First-principles data

[PW91] wurtzite magnesium oxide (10-10) surface, film thickness 14.3 Å: electron affinity χ = 2.51 eV; vs measured: MgO (Fm-3m): electron affinity = 1 eV
[r²SCAN] InGaAs2 [P3m1], (11-20) surface, 4.1 Å film: electron affinity χ = 3.59 eV
[PW91] Pt3Se4S2, sheet: electron affinity χ = 4.48 eV
[PBE] hexagonal SrIn2P2 (11-20) surface [P6_3/mmc, hexagonal], film thickness 8.3 Å: electron affinity χ = 3.21 eV
[r2SCAN+D3(BJ)] InGaAlAs3, (100)-oriented slab, approximately 8 Å in thickness, {100}-oriented in the parent tetragonal frame, phosphorus in place of the outermost arsenic: electron affinity χ = 4.10 eV
[HSEsol] orthorhombic ScAlPAs (100) surface [Pmn2_1, orthorhombic], film thickness 6.1 Å: electron affinity χ = 3.64 eV
[r²SCAN] t-hafnium oxide (100) surface, film thickness 5.4 Å: electron affinity χ = 1.94 eV; vs measured: HfO2 (phase not stated): electron affinity = 2.7 eV
[HSE06] rhombohedral IGZO (11-20) surface [R3m, rhombohedral], film thickness 8.2 Å: electron affinity χ = 3.97 eV
[PBE] chalcopyrite silver gallium sulfide (110) surface, film thickness 10.2 Å: electron affinity χ = 4.38 eV
[PBEsol+D3(BJ)] rhombohedral Al2PAs (11-20) surface [R3m, rhombohedral], film thickness 5.9 Å: electron affinity χ = 5.16 eV
[HSE06@PBE] Sb2S3 [Pnma], sheet, 2 layers: electron affinity χ = 3.93 eV
[PBEsol] trigonal MgCdSSe (11-20) surface [P3m1, trigonal], film thickness 6.3 Å: electron affinity χ = 3.74 eV
[optB88-vdW] diamond cubic Si [Fd-3m], (001) surface, 5.5 Å film, hydrogen-capped: electron affinity χ = 3.30 eV
[PBEsol+D3] orthorhombic tin monoxide [Pmn2_1, orthorhombic], freestanding sheet, thickness of 2 layers: electron affinity χ = 3.13 eV; vs measured: SnO (P4/nmm): electron affinity = 3.8 eV (printed film about 4 nm thick, UPS)
[PBEsol] β-Si3N4 [P63/m], (0001) surface, 7.3 Å film: electron affinity χ = 3.92 eV; vs measured: Si3N4 (amorphous): electron affinity = 2 eV
[LDA] HfOS [P213], (001) surface, 8.4 Å film: electron affinity χ = 3.41 eV
[PBEsol] HfZrSe4, freestanding sheet: electron affinity χ = 5.12 eV
[PBE] Cs4RbF5 [C2/m], (010) surface, 4.3 Å film: electron affinity χ = 0.92 eV
[r2SCAN+rVV10] rock-salt lutetium nitride (001) surface, film thickness 11.9 Å: electron affinity χ = 2.96 eV
[PBE] cubic gallium phosphide (110) surface, film thickness 11.7 Å: electron affinity χ = 4.12 eV; vs measured: electron affinity = 3.45 eV (single crystal, (110) face, cleaved surface, approximate preliminary value, photoemission)
[LDA] Sb2SeTe2 [R3m], sheet, 1 layer (remark: doubtful): electron affinity χ = 4.36 eV
[r²SCAN] monoclinic LaCu2InO4 (010) surface [C2/m, monoclinic], film thickness 5.5 Å: electron affinity χ = 2.63 eV
[LDA] tetragonal MgPbO2 [P4mm, tetragonal], freestanding sheet, thickness of 2 layers (remark: doubtful): electron affinity χ = 2.85 eV
[WC] tetragonal Sr-122 (101) surface [I4/mmm, tetragonal], film thickness 3.8 Å (remark: doubtful): electron affinity χ = 4.15 eV